MgVO3 (Cmcm); the spin-polarised Bethe-Salpeter equation (on G0W0's levels from HSE06); lowest ligand-field (d→d) transition energy in the Bethe-Salpeter approach: 1.33 eV